{"compound": "Mn₈V₃CrIr₄", "space_group": "Pm3̄m", "method": "DFT-r2SCAN", "remark": "doubtful", "net spin moment [μB per atom]": 1.09}
{"compound": "Cr₂TiW₂N₅", "space_group": "P3m1", "method": "OFR2", "net spin moment [μB per atom]": 0.22}
{"compound": "BeZnSeTe", "space_group": "Pmm2", "method": "DFT-HSE06", "volume [Å³/atom]": 22.7}
{"compound": "Rb₂YBiS₄", "space_group": "P2/m", "method": "DFT-HSE06", "ΔHf [eV atom⁻¹]": -1.43}